Computed values

HSE06 hybrid DFT run on rhombohedral perovskite LaAlO3, hydrogen interstitial defect adjacent to a silicon atom occupying an aluminum lattice site finished: metastable trap level Et − Ev (+/0) = 2.99 eV, metastable trap depth Ec − Et (+/0) = 2.47 eV
r2SCAN meta-GGA run on Gd0.75Y0.25NbO4 (space group C2/c), random alloy finished: net magnetic spin moment μ_spin = 0.00 μB/atom
r2SCAN meta-GGA run on orthorhombic Na2BO2(OH) (space group Pnma), 300 K finished: percent of heat-carrying phonon scattering due to four-phonon processes = 13, percent of lattice heat conduction due to interband phonon tunneling = 28
r²SCAN + SOC run on Fe4Ni5Pt2 (space group C2/m) finished: magnetocrystalline anisotropy energy per unit volume = 0.13 MJ/m³, E_MAE = 0.012 meV per magnetic atom
HSE06 + SOC run on tetragonal Ca3BN3 (space group P4/mmm) finished: undoped Seebeck coefficient at 600 K in the density-of-states scattering model = -1035 μV/K
r2SCAN meta-GGA run on triclinic BaAgPdF6 (space group P1) finished: Ag RMS displacement per axis at 298 K = 0.177 Å, Ba RMS displacement per axis at 298 K = 0.106 Å, Pd RMS displacement per axis at 298 K = 0.097 Å, F RMS displacement per axis at 298 K = 0.137 Å
r2SCAN meta-GGA run on tetragonal PdPtAuAl (space group P4mm) finished: Pt-site Vzz = 7.56 ×10²¹ V/m², (Vxx − Vyy)/Vzz at the Pt site = 0.00
r²SCAN+rVV10 run on antarcticite (CaCl2·6H2O) finished: Ca RMS displacement per axis at 298 K = 0.114 Å, O RMS displacement per axis at 298 K = 0.142 Å, H RMS displacement per axis at 298 K = 0.200 Å, Cl RMS displacement per axis at 298 K = 0.143 Å
r2SCAN meta-GGA run on IrPd3Ga4 (space group R3) finished: Ir-site Vzz = 1.48 ×10²¹ V/m², (Vxx − Vyy)/Vzz at the Ir site = 0.00, Ir quadrupolar coupling magnitude = 29.2 MHz, highest ν_NQR(Ir) = 14.6 MHz
r²SCAN0 run on Ti2CS MAX phase finished: formation energy from the elements = -1.44 eV per atom
r²SCAN+rVV10 run on dehydroxylated pyrophyllite (Al2Si4O11) (space group P-1), 300 K finished: κph ∥ a = 12 W/(m·K), b-axis lattice thermal conductivity = 12 W/(m·K)
r²SCAN+rVV10 run on Tl2HgHfCl6 (space group R3) finished: Hf quadrupolar coupling magnitude = 95.2 MHz, highest ν_NQR(Hf) = 20.4 MHz